{"formula": "RbZnGaSb2O8", "sg": "P42/m", "xc": "r2SCAN meta-GGA", "density [g/cm³]": 6.02, "energy above competing phases [meV/atom]": 16, "cohesive energy [eV/atom]": 4.28}
{"formula": "O27 Si8 W4", "sg": "P4, #75", "xc": "r2SCAN meta-GGA", "density [g/cm³]": 3.87, "energy above competing phases [meV/atom]": 124, "cohesive energy [eV/atom]": 6.36}
{"formula": "CaSc3Rh8Ga4", "sg": "Pm-3m", "xc": "r2SCAN meta-GGA", "density [g/cm³]": 8.79, "energy above competing phases [meV/atom]": 40, "cohesive energy [eV/atom]": 5.22, "states at Fermi level [per eV per atom]": 0.20}
{"formula": "Mo3 O6 Rb1", "sg": "P21/m, #11", "xc": "r2SCAN meta-GGA", "density [g/cm³]": 5.15, "energy above competing phases [meV/atom]": 9, "cohesive energy [eV/atom]": 5.53, "states at Fermi level [per eV per atom]": 0.19}
{"formula": "Ni4 Sc1 Sn1", "sg": "F-43m, #216", "xc": "r2SCAN meta-GGA", "density [g/cm³]": 8.28, "energy above competing phases [meV/atom]": -19, "cohesive energy [eV/atom]": 4.70, "states at Fermi level [per eV per atom]": 0.72}
{"formula": "Ir3 Os2 Pd2", "sg": "R-3m, #166", "xc": "r2SCAN meta-GGA", "density [g/cm³]": 19.37, "energy above competing phases [meV/atom]": 95, "cohesive energy [eV/atom]": 6.46, "states at Fermi level [per eV per atom]": 1.03}
{"formula": "In1 O6 Ra2 Ta1", "sg": "Fm-3m, #225", "xc": "r2SCAN meta-GGA", "density [g/cm³]": 9.47, "energy above competing phases [meV/atom]": -81, "cohesive energy [eV/atom]": 5.93}
{"formula": "Ba1 Pd2 Sn1", "sg": "Pnma, #62", "xc": "r2SCAN meta-GGA", "density [g/cm³]": 8.00, "energy above competing phases [meV/atom]": 27, "cohesive energy [eV/atom]": 4.10, "states at Fermi level [per eV per atom]": 0.46}